DFT results

Q: What does DFT (LDA) give for Al3 B1 Rh6 Y2 in P-6m2, #187?
A: The calculated bandgap energy is 0.00 eV.

Q: What does DFT-r2SCAN give for Bi1 Ga1 Ir2 Nb2 in I-42d, #122?
A: The volume per atom is 19.6 Å^3/atom.